DFT results

According to DFT-r2SCAN, Cr1 Mo1 P2 in Imm2 has an electric field gradient Vzz at Mo of -0.83 ×10²¹ V/m², a quadrupole asymmetry parameter for molybdenum of 0.34, an abs(CQ) for Mo of 0.442 MHz, a highest Mo NQR frequency of 0.130 MHz, an electric field gradient Vzz at Cr of 1.40 ×10²¹ V/m² and a quadrupole asymmetry parameter for chromium of 0.34. According to DFT-r2SCAN, Cu1 S5 Sr2 Ta1 in Cmc2_1 has an electric field gradient Vzz at Cu of -4.37 ×10²¹ V/m², a quadrupole asymmetry parameter for copper of 0.73, an abs(CQ) for Cu of 23.2 MHz, a highest Cu NQR frequency of 12.6 MHz, an electric field gradient Vzz at Ta of -33.6 ×10²¹ V/m² and a quadrupole asymmetry parameter for tantalum of 0.07.